DFT results

At the rev-vdW-DF2 level, Ge_ad on free-standing ML 2H-MoSe₂ (remark: not checked against measurements) shows a binding energy of the free neutral atom to the sheet (positive if bound) of 1.23 eV.